PBE predicts that Se5 Te1 (P1) has a lattice constant b of 6.804 Å and a lattice constant c of 6.817 Å.
r2SCAN+D3(BJ) predicts that a sheet of ZrSSe (C2/m) (1 layer) has an electron affinity of 5.17 eV.
LDA (VWN) gives the point defect Ga_{Al} (site 3 of 6) in Al6 Cu3 Ir1 Ru4 (Amm2) (16.7% Ga doping) a density of states within about 0.4 eV of the Fermi level of 0.500 states/eV per atom.
PBE predicts that C2 Hf1 Zr1(10-10) (R-3m) (5.7 Å thick film) has a mean distance to the nearest neighbour of 2.141 Å, a distance between the film's outermost nuclei of 4.389 Å and a shortest distance between two atoms of 2.127 Å.